Computed values

[WC] Ir₂PtZn₄ (Cmmm): electronic density of states near the Fermi level (within about 0.2 eV) = 0.425 states/eV per atom
[optB88-vdW] RuCoAl (Cmcm), -0.8% equibiaxial strain in (001): electronic density of states near the Fermi level (within about 0.2 eV) = 1.044 states/eV per atom, spin polarization P close to the Fermi level = -28.05 %, highest spin magnetic moment among all atomic sites = 1.492 Bohr magnetons
[WC] Ta3Ru (Pm-3n), on the lattice of Mo3Ru: electronic density of states near the Fermi level (within about 0.2 eV) = 0.598 states/eV per atom
[vdW-DF3-opt2] Zr₂PdSb₃ (P4̄m2): electronic density of states near the Fermi level (within about 0.2 eV) = 0.536 states/eV per atom